PBE+D3(BJ) run on orthorhombic H2NNa [Fddd, orthorhombic], C incorporated on the N sublattice (C_N), substituted fraction x = 1/8 finished: net magnetic moment of the simulation cell (spin only) = 1 μB, maximum local spin moment = 0.902 μB
r2SCAN meta-GGA run on rhombohedral Na3SSbSe3 [R3m, rhombohedral] finished: atomic volume = 25.8 Å3/atom
GGA-PBEsol run on cubic ordered Sc0.125Ga0.125Al0.75N [F-43m, cubic] finished: VRH shear modulus G = 95.34 GPa, E_VRH = 245.1 GPa, largest normal-mode wavenumber at the simulation cell's Brillouin-zone center = 734.6 1/cm, alloy formation enthalpy from the P-43m parent compounds GaAl3N4 and ScAl3N4 = 5.852 meV atom⁻¹
optB88-vdW run on hexagonal Re3Ni intermetallic [P63/mmc, hexagonal], (0001)-oriented surface, film 4.4 angstroms in thickness finished: workfunction = 5.08 eV
GGA-PBEsol run on orthorhombic CaSn intermetallic [Cmcm, orthorhombic] finished: near-Fermi-level density of states (DOS, window half-width ≈ 0.2 eV) = 0.511 states/eV per atom
GGA-PBEsol run on GaSb [P3m1], neutral Sb interstitial, 36-atom cell, Ga-rich (remark: doubtful: it includes the strain energy of another functional's geometry) finished: ΔEf = 2.37 eV
PET-OMat-S (machine-learned potential) run on ZrSiO4 [I-4m2], (100) surface, 9.3 Å film finished: surface formation energy = 0.74 J m⁻²
r2SCAN meta-GGA run on Hf6NiSb2 [P-62m] finished: near-Fermi-level density of states (DOS, window half-width ≈ 0.4 eV) = 0.557 states/eV per atom